In3Ga2As3Sb2 (I-4m2, #119) was studied in DFT (PBEsol), where its E_f equals -0.1 eV/atom.
Within DFT (r2SCAN), Ga3Al2N2As3 (Cm) is found to have an E_f of -0.5 eV/atom.